DFT results

orthorhombic MgRuB [Pnma] / DFT (r2SCAN) / volume: 12 Å3/atom
tetragonal RbSr₂Nb₃O₁₀ [P4/mmm] / DFT (r2SCAN) / density: 4.93 g/cm³ / energy above the convex hull of competing phases: -5 meV atom⁻¹ / E_coh: 6.31 eV/atom
monoclinic Gd₂W₂O₉ [P2₁/c] / r2SCAN+U (remark: the magnetic order is undecided) / net magnetization: 0.0 μB/atom
rhombohedral ordered CdTe₀.₈S₀.₂ [R3m] / DFT (r2SCAN) / volume: 33 Å3/atom
orthorhombic magnesium thioaluminate [Imma] / DFT (r2SCAN) / r2SCAN electronic dielectric constant: 5.28
hexagonal ZrTi₂N [P6₃/mmc] / DFT (r2SCAN) / density: 5.55 g/cm³ / energy above the convex hull of competing phases: 113 meV atom⁻¹ / E_coh: 5.95 eV/atom / N(EF): 1.06 per eV per atom
rhombohedral lead hafnate [R3̄] / r2SCAN+rVV10 / G: 30 GPa / Young's modulus of elasticity: 74 GPa
YRhGe [Pnma], (101) surface / DFT (r2SCAN) (remark: on (101), next to Rh and Y) / adsorption energy ΔE_ads of H₂ dissociated into neighboring fragments, calculated with r2SCAN: -1.19 eV